Compound  System  Functional  Length of the tin–oxygen bond to the ligand [Å]  Sn–OH bond length [Å]  r_min(Sn–O_water) [Å]  Longest Sn–water bond distance [Å]
water-solvated [Sn(H3SiO4)(OH)(H2O)2] complex  seesaw, singlet, ligand bound by 1 O, protonated at O ×3; ligand, in any protonation state: silicate  B3LYP-D4/C-PCM with no outer waters  2.124  2.126  2.561  2.626